Simulation summary

* wurtzite GaN with 4.17% Be and 4.17% Hf on the cation sublattice, fully relaxed, one Ga44Be2Hf2N48 SQS, lowest unconstrained polarization switching pathway found for 48 f.u.: PBEsol (remark: not checked against measurements) ferroelectric switching barrier 107.7 meV per formula unit